| Compound | Symmetry | System | Functional | Ionization energy [eV] |
|---|---|---|---|---|
| (010)-oriented Cs₂PbZn₂S₄ surface | C2/m, monoclinic | 6.1 Å film | GGA-PBEsol | 3.2 |